Computed values

When MnP-type iron arsenide (shear strain of +3.6% between the [001] and [100] directions) is calculated with DFT-PBE, the mean distance to the nearest neighbour is 2.336 Å, the shortest distance from As to its first shell of neighbours is 2.308 Å and the longest distance from As to its first shell of neighbours is 2.547 Å.
We ran DFT-PBEsol on Li4Ti2PbSiO10 (P-4m2, no. 115) (at the lattice parameters of Li4Ti2SiGeO10) and found that its mean distance to the nearest neighbour is 1.803 Å and its mean distance from the Pb site to its 4 nearest neighbours is 2.021 Å.
We ran DFT-PBE on BaSrHf2O6 (Imm2) (remark: doubtful) and found that its mean distance to the nearest neighbour is 2.204 Å, its lattice constant a is 5.881 Å, its lattice constant b is 8.283 Å, its lattice constant c is 5.887 Å and its mean distance from the Hf site to its 6 nearest neighbours is 2.094 Å.
We ran DFT-PBE on Pb2TiSnO6 (Fm-3m, no. 225) (uniaxially strained by +2% along [110], zero transverse strain) and found that its mean distance to the nearest neighbour is 2.145 Å, its shortest distance from Pb to its first shell of neighbours is 2.743 Å and its longest distance from Pb to its first shell of neighbours is 3.011 Å.
When ScSn3Si4 (Pm-3m, no. 221) (at the lattice parameters of ScSn3As4) is calculated with DFT-PBE, the mean distance to the nearest neighbour is 2.872 Å and the mean distance from the Si site to its 6 nearest neighbours is 2.872 Å.
When ordered LiTa0.5Nb0.5O3 (R3, no. 146) (shear strain of +4.5% between the [1-100] and [11-20] directions) is calculated with DFT-PBEsol, the mean distance to the nearest neighbour is 1.922 Å, the shortest distance from O to its first shell of neighbours is 1.880 Å and the longest distance from O to its first shell of neighbours is 2.323 Å.
We ran DFT-r2SCAN on a sheet of CrAsS4 (isotropic in-plane strain of +2.25%) (remark: not the ground state) and found that its mean distance to the nearest neighbour is 2.222 Å, its height between the outermost atoms is 3.576 Å, its shortest distance from S to its first shell of neighbours is 2.151 Å and its longest distance from S to its first shell of neighbours is 2.496 Å.
We ran DFT-PBEsol on Cu3PSb (Pmm2, no. 25) (at the lattice parameters of Cu3PAs) and found that its mean distance to the nearest neighbour is 2.265 Å and its mean distance from the Sb site to its 6 nearest neighbours is 2.496 Å.
When CuAuRe2O8 (I-4) (on the lattice of NaAuRe2O8) is calculated with DFT-r2SCAN, the mean distance to the nearest neighbour is 1.873 Å and the mean distance from the Cu site to its 8 nearest neighbours is 2.512 Å.
When FeCo2NiB4 (Amm2, no. 38) (uniaxially strained by +2.4% along [001], zero transverse strain) is calculated with DFT-PBEsol, the mean distance to the nearest neighbour is 1.968 Å, the shortest distance from Fe to its first shell of neighbours is 2.103 Å and the longest distance from Fe to its first shell of neighbours is 2.113 Å.
When La2NiO4 (Fmmm) (+2.4% biaxial strain in the (110) plane, other dimensions held) is calculated with DFT-PBEsol, the mean distance to the nearest neighbour is 2.153 Å, the shortest distance from Ni to its first shell of neighbours is 1.936 Å and the longest distance from Ni to its first shell of neighbours is 1.936 Å.
When a sheet of Ge2PbC3 (isotropic in-plane strain of +1.2%) is calculated with DFT-PBEsol, the mean distance to the nearest neighbour is 1.955 Å, the height between the outermost atoms is 7.552 Å, the shortest distance from C to its first shell of neighbours is 1.789 Å and the longest distance from C to its first shell of neighbours is 2.002 Å.
We ran DFT-PBE on ScBi2FeO6 (R3) (+2% biaxial strain in the (0001) plane, other dimensions held) and found that its mean distance to the nearest neighbour is 2.073 Å, its shortest distance from Fe to its first shell of neighbours is 1.989 Å and its longest distance from Fe to its first shell of neighbours is 2.244 Å.
We ran DFT-PBEsol on ordered Ga0.5In0.5N (R-3m, no. 166) (at the lattice parameters of GaScN2) and found that its mean distance to the nearest neighbour is 2.145 Å and its mean distance from the In site to its 6 nearest neighbours is 2.246 Å.
When delta-MoN (P63mc) (-3% biaxial strain in the (0001) plane, other dimensions held) is calculated with DFT-PBEsol, the mean distance to the nearest neighbour is 2.109 Å, the shortest distance from N to its first shell of neighbours is 2.099 Å and the longest distance from N to its first shell of neighbours is 2.151 Å.
We ran rVV10 on ScNbGe2F6 (Amm2) (on the lattice of ScNbSn2F6) and found that its mean distance to the nearest neighbour is 2.209 Å and its mean distance from the Ge site to its 2 nearest neighbours is 2.558 Å.
We ran DFT-PBEsol on Zr3Si3N8 (R-3m, no. 166) (at the lattice parameters of Ge3Si3N8) and found that its mean distance to the nearest neighbour is 1.858 Å and its mean distance from the Zr site to its first shell of neighbours is 1.979 Å.
When ordered Sn0.2Si0.8C (I-4m2, no. 119) (shear strain of +3.38% between the [110] and [001] directions) is calculated with DFT-PBE, the mean distance to the nearest neighbour is 1.922 Å, the shortest distance from Sn to its first shell of neighbours is 2.124 Å and the longest distance from Sn to its first shell of neighbours is 2.149 Å.
We ran DFT-PBE on ordered SnS0.25Se0.375Te0.375 (Pmm2, no. 25) ((010) in-plane biaxial strain of +2%, no out-of-plane cell relaxation) and found that its mean distance to the nearest neighbour is 2.877 Å, its shortest distance from Te to its first shell of neighbours is 3.036 Å and its longest distance from Te to its first shell of neighbours is 3.499 Å.
We ran DFT-r2SCAN on Nb2WTiO8 (Pm, no. 6) ((001) in-plane biaxial strain of +1.6%, no out-of-plane cell relaxation) and found that its mean distance to the nearest neighbour is 2.001 Å, its shortest distance from Ti to its first shell of neighbours is 1.954 Å and its longest distance from Ti to its first shell of neighbours is 2.047 Å.
We ran DFT-PBEsol on ZrW3Si4 (Pmm2, no. 25) (shear strain of +1.5% between the [001] and [010] directions) and found that its mean distance to the nearest neighbour is 2.536 Å, its shortest distance from W to its first shell of neighbours is 2.473 Å and its longest distance from W to its first shell of neighbours is 2.690 Å.
We ran DFT-PBE on β-LiVAsO5 (uniaxially strained by +1.5% along [100], zero transverse strain) and found that its mean distance to the nearest neighbour is 1.745 Å, its shortest distance from Li to its first shell of neighbours is 2.063 Å and its longest distance from Li to its first shell of neighbours is 2.253 Å.
We ran DFT-PBE on TiFePdSi2 (I-4m2, no. 119) (at the lattice parameters of ZrFePdSi2) and found that its mean distance to the nearest neighbour is 2.456 Å and its mean distance from the Ti site to its 16 nearest neighbours is 3.058 Å.
When anatase titanium dioxide (I41/amd, no. 141) ((001) in-plane biaxial strain of +2%, no out-of-plane cell relaxation) is calculated with DFT-PBEsol, the mean distance to the nearest neighbour is 1.967 Å, the shortest distance from O to its first shell of neighbours is 1.967 Å and the longest distance from O to its first shell of neighbours is 1.984 Å.
When ZrWGe2 (Pmmn) (on the lattice of ZrTiGe2) is calculated with DFT-PBEsol, the mean distance to the nearest neighbour is 2.652 Å and the mean distance from the W site to its 10 nearest neighbours is 2.845 Å.
We ran DFT-r2SCAN on Al2Se3 (R3) (+2.25% biaxial strain in the (0001) plane, other dimensions held) and found that its mean distance to the nearest neighbour is 2.362 Å, its shortest distance from Se to its first shell of neighbours is 2.288 Å and its longest distance from Se to its first shell of neighbours is 2.750 Å.
When a sheet of As2Te3 is calculated with DFT-PBEsol, the mean distance to the nearest neighbour is 2.598 Å, the height between the outermost atoms is 3.203 Å, the lattice constant a is 4.272 Å, the lattice constant b is 12.92 Å and the mean distance from the Te site to its 2 nearest neighbours is 2.660 Å.
We ran DFT-PBEsol on a sheet of SnBi2Te4 and found that its mean distance to the nearest neighbour is 3.073 Å, its height between the outermost atoms is 11.16 Å, its lattice constant a is 4.362 Å and its mean distance from the Sn site to its 6 nearest neighbours is 3.120 Å.
When SnSi3O8 (P3m1) (on the lattice of GeSi3O8) is calculated with DFT-PBEsol, the mean distance to the nearest neighbour is 1.590 Å and the mean distance from the Sn site to its 4 nearest neighbours is 1.831 Å.
When ordered PtGe0.5Si0.5 (P21/m, no. 11) ((010) in-plane biaxial strain of +1.5%, no out-of-plane cell relaxation) is calculated with DFT-PBE, the mean distance to the nearest neighbour is 2.469 Å, the shortest distance from Pt to its first shell of neighbours is 2.423 Å and the longest distance from Pt to its first shell of neighbours is 3.235 Å.
We ran DFT-PBEsol on silver niobate (Cmcm, no. 63) (uniaxially strained by +1% along [001], zero transverse strain) and found that its mean distance to the nearest neighbour is 2.083 Å, its shortest distance from Ag to its first shell of neighbours is 2.365 Å and its longest distance from Ag to its first shell of neighbours is 2.897 Å.
When Ge2Si5C5 (Cm, no. 8) (shear strain of +3.38% between the [010] and [100] directions) is calculated with r2SCAN+D3(BJ), the mean distance to the nearest neighbour is 1.827 Å, the shortest distance from Ge to its first shell of neighbours is 1.896 Å and the longest distance from Ge to its first shell of neighbours is 2.967 Å.